With r²SCAN+rVV10//rev-vdW-DF2, we obtain for the loss of one H atom from adsorbed CHOH to the Co/Si-terminated CoSi$_{2}$(110) surface, leaving HCO* and H* (remark: the same calculation in rev-vdW-DF2 missed its lab check) an activation barrier from the adsorbed reactant of 0.53 eV.
Calculations on SiH$_{4}$/Ru(0001) with 1.9 acac nm⁻² preadsorbed (1.59 nm² cell, acac: acetylacetonate) with RPBE//rev-vdW-DF2 (remark: the same calculation in rev-vdW-DF2 missed its lab check on clean surfaces; an adsorbed state may be short-lived; it may split as it lands) yield an adsorption energy (negative if bound) of 0.08 eV.
With transition-state theory on HSE06-D3(BJ)//r²SCAN+rVV10 with a ωB97M-V cluster correction, we obtain for the etch step (*O)3SiCl + HF(g) + H2O(g) → (*O)3SiF + HCl(g) + H2O(g) (HF replacing Cl, with H2O as the proton's relay) on α-cristobalite SiO2(101) with 4.9 Cl per nm² (1.63 nm² cell) (remark: r2SCAN+rVV10 missed its lab check on barriers; a higher saddle may lie on the way) a log10 of the rate constant of crossing the barrier in s⁻¹ (from the adsorbed state, 25 °C) of -4.1, a log10 of the rate constant of crossing the barrier in s⁻¹ (from the adsorbed state, 250 °C) of 1.9 and a log10 of the rate constant of crossing the barrier in s⁻¹ (from the adsorbed state, 600 °C) of 5.1.
Calculations on an O atom (bonded to 3 In and 1 Zn; to 2 In and 2 Zn without the defect; 2.85 Å from the defect) at an O vacancy holding two H (charge 0; as two H on metals; the missing O was bonded to 2 In and 2 Zn; nearest metals In at 2.1 Å, Zn at 2.2 Å, Zn at 2.3 Å, In at 2.3 Å and Zn at 3.3 Å) in a-InZnO (In:Zn = 2:1) with r²SCAN (remark: such values missed their lab check; a learned potential made the glass) yield a quadrupole coupling C_Q of ¹⁷O of 3.09 MHz and a field-gradient asymmetry η of 0.63.
Calculations on the reaction Cu(Me-amd)* → Cu* + Me-amd* on Al-terminated θ-CuAl2(001) (Me-amd: N,N'-dimethylacetamidinate) with optB88-vdW//rev-vdW-DF2 (remark: this method puts whole depositions too far uphill; the surface itself rearranges) yield a reaction energy (each species adsorbed separately) of -0.37 eV.
Calculations on the gas-phase reaction BiMe2(OiPr) → BiMe2 + OiPr with ωB97M(2)//PBE0-D3(BJ) (remark: not checked against measurements) yield a bond dissociation enthalpy at 298 K of 265.6 kJ/mol.
Calculations on gaseous Hf(iPr)Cl3 (name: trichloro(isopropyl)hafnium) with ωB97M-V//ωB97X-D3(BJ) (remark: not checked against measurements) yield a vertical ionization energy of 9.40 eV, an adiabatic ionization energy of 8.58 eV, a vertical electron affinity of 0.21 eV, an adiabatic electron affinity of 0.78 eV and an anion vertical detachment energy of 1.81 eV.
With optB88-vdW//r²SCAN+rVV10, we obtain for the reaction Ru(C6H6)(chd) → Ru(C6H6)* + chd (with further changes of bonds; Ru(C6H6)(chd) = (benzene)(1,3-cyclohexadiene)ruthenium) on amorphous Al$_{2}$O$_{3}$ film surface with an areal OH density of 7.2/nm² (1.11 nm² cell) (remark: r2SCAN+rVV10 missed its lab check on barriers; a lower path may exist; crowded by its periodic images; includes a surface proton's move; one patch of a glass that a learned potential made; other bonds change too; the slab has a lower form) an activation barrier (from the adsorbed state) of 1.99 eV.
Calculations on atomic H adsorbed on Rh(111) precovered with 23.8 B per nm² (1.01 nm² cell) with RPBE//rev-vdW-DF2 (remark: the same calculation in rev-vdW-DF2 missed its lab check on clean surfaces; the surface itself rearranges; the layer rearranges into a lower form than its reference; the layer has a lower arrangement that the search missed) yield a formation energy (against H2(g)) of -0.68 eV and a change in adsorption energy from the clean surface (positive if weaker) of -0.30 eV.
Calculations on Bi on As's site in zinc-blende InAs in F-43m (with the pure elements as reservoirs) with rev-vdW-DF2 with HSE06 band edges (remark: not checked against measurements) yield a formation energy with Fermi level in mid gap of 0.99 eV and a most stable charge with Fermi level in mid gap of 0.00 e.
With harmonic transition-state theory on r²SCAN+rVV10//rev-vdW-DF2, we obtain for the reaction TiCl* + H* → Ti* + HCl* on Si-terminated C49-TiSi2(021) (axes a < c < b) (remark: the same calculation in rev-vdW-DF2 missed its lab check on barriers) a log10 of the forward rate constant in s⁻¹ (200 °C, per site at unit coverages) of -15.0, a log10 of the forward rate constant in s⁻¹ (300 °C, per site at unit coverages) of -10.1, a log10 of the forward rate constant in s⁻¹ (400 °C, per site at unit coverages) of -6.6 and a log10 of the backward rate constant in s⁻¹ (300 °C, per site at unit coverages) of 11.4.
Calculations on the decomposition of the TiBr adsorbate to Ti and Br adatoms on aluminum-terminated Al$_{3}$Ti(110) with optB88-vdW//rev-vdW-DF2 (remark: this method puts whole depositions too far uphill; the program warned about an electronic state) yield a reaction energy (each species adsorbed separately) of 0.87 eV.
Calculations on gaseous HfCp2Cl (name: chlorobis(cyclopentadienyl)hafnium) with ωB97M-V//ωB97X-D3(BJ) (remark: not checked against measurements) yield a vertical ionization energy of 5.93 eV, an adiabatic ionization energy of 5.88 eV, a vertical electron affinity of 0.18 eV, an adiabatic electron affinity of 0.38 eV and an anion vertical detachment energy of 0.50 eV.
With r²SCAN on r²SCAN+rVV10 geometries, we obtain for a surface O atom (bonded to Hf, and to Si of the adsorbate; accepting an H bond from O; level with the adsorbate-free surface's top heavy atom) beside the adsorbed product of the step O-H* + SiPh(OMe)3 → O-SiPh(OMe)2* + MeOH on OH-terminated m-HfO$_{2}$($\bar{1}$11) (terminal OH: 2.3 nm⁻², bridging OH: 2.3 nm⁻²) (coverage 0.76 per nm²) (remark: the product may have lower forms) a Bader charge of O (ground state) of -1.47 e and a Bader charge of O (with the core hole, counting its charge) of -0.85 e.
With harmonic transition-state theory on optB88-vdW//rev-vdW-DF2, we obtain for the reaction Mo((CH3)3CN)2(N(CH3)2)2* → Mo((CH3)3CN)2(CH3NCH2)(N(CH3)2)* + H* on Mo(110) precovered with 9.1 NH per nm² (1.75 nm² cell) (remark: the same calculation in rev-vdW-DF2 missed its lab check on clean surfaces' barriers; the layer rearranges into a higher form than its reference, and a lower one may exist; may be too fast, as any rise to the separated fragments isn't counted) a log10 of the reaction probability per collision from the gas (300 °C, if the layer doesn't block it) of -11.0.
With PBEsol ΔSCF on r²SCAN+rVV10 geometries, we obtain for an N atom (bonded to 2 C and Si; one of 2 alike) of intact adsorbed SiMe2(NMe2)2 on Ir(111) with a quarter monolayer of O adsorbed at fcc hollows in a (2×2) pattern (coverage 0.98 per nm²) (remark: not checked against measurements) a core-level N 1s binding-energy shift (relative to N bonded to 2 C and Si in gaseous SiMe2(NMe2)2, after adding the adsorbate-free surface's work function) of 0.30 eV.